According to r2SCAN ΔSCF on r2SCAN+rVV10 geometries, an In atom (in C2H6In; bonded to 2 C, and to 2 Co of the surface) of the adsorbed product of the step InMe3 → InMe2* + Me* on uncovered (0001) face of cobalt (surface coverage 1.19 nm⁻²) (remark: its lab check passed, but had no case like this; its calibration, in a metal, may not carry over; the product may have lower forms) has a core-level In 3d5/2 binding energy (from the Fermi level, calibrated to one measured line) of 443.60 eV.
According to r2SCAN ΔSCF on r2SCAN+rVV10 geometries, a surface In atom (bonded to 5 O; 3.8 Å below the adsorbate-free surface's top heavy atom) beside the adsorbed product of the step O-H* + O-AlCl2* → (O)2AlCl* + HCl (earlier: AlCl3 monomer binds at O-H and loses Cl as HCl) on amorphous InGaZnO4 with 6.9 OH per nm² (coverage 0.86 per nm²) (remark: its lab check passed, but had no case like this; one small patch, and a learned potential made the glass; the surface is metastable, as it has a lower form; its calibration, in a metal, may not carry over; the product may have lower forms) has a core-level In 3d5/2 binding energy (from the vacuum level of the adsorbate-free surface, calibrated to one measured line) of 449.20 eV.
According to r2SCAN ΔSCF on r2SCAN+rVV10 geometries, a surface In atom (bonded to 3 P, and to N of the adsorbate; 0.3 Å below the adsorbate-free surface's top heavy atom) beside intact adsorbed SiMe3(NMe2) on bare InP(110) (coverage 0.68 per nm²) (remark: its lab check passed, but had no case like this; its calibration, in a metal, may not carry over) has a core-level In 3d5/2 binding energy (from the vacuum level of the adsorbate-free surface, calibrated to one measured line) of 449.28 eV.
According to PBEsol ΔSCF on r2SCAN+rVV10 geometries, a surface In atom (bonded to 3 As, and to F of the adsorbate; 0.4 Å below the adsorbate-free surface's top heavy atom) beside the adsorbed product of the step WF6 → WF5* + F* on pristine InAs(110) (surface coverage 0.64 nm⁻²) (remark: its lab check passed, but had no case like this; its calibration, in a metal, may not carry over; the product may have lower forms) has a core-level In 3d5/2 binding energy (from the vacuum level of the adsorbate-free surface, calibrated to one measured line) of 448.84 eV.
According to PBEsol ΔSCF on r2SCAN+rVV10 geometries, a surface In atom (bonded to 4 O, and to 2 F of the adsorbate; 1.7 Å below the adsorbate-free surface's top heavy atom) beside reacted MoF6 (split into F5MoO (with O from the slab, on In) and F (on In)) on hydroxylated (111)-oriented slab of bixbyite In2O3 with 3.4 bridged OH groups per nm² (surface coverage 0.56 nm⁻²) (remark: its lab check passed, but had no case like this; its calibration, in a metal, may not carry over; other products may be lower) has a core-level In 3d5/2 binding energy (from the vacuum level of the adsorbate-free surface, calibrated to one measured line) of 448.82 eV.